Task: estimate the HISS + one-dimensional multiphonon theory with HSE06 coupling result for a defect pair of a substitutional zinc dopant and a substitutional boron dopant (Zn_Si–B_Si) in diamond cubic Si [Fd3̄m] (spin magnetic moments of 0 and 1 μB in charge states -1 and -2, respectively) (remark: the pair isn't bound at some charges; such values missed their lab check badly, and real capture can be far faster).
Answer: direct multiphonon capture cross-section at 300 K (electron capture at charge -1) 2.5e-16 cm²

Task: estimate the DFT (PBEsol) result for the Ru impurity on the (111) surface of Cu [Fm3̄m] (unreconstructed vicinal (557), A-type steps, 12.4 Å terraces, Ru adatom attached to the step, one per 7.6 Å of step length).
Answer: magnetic moment of Ru 1.5 μB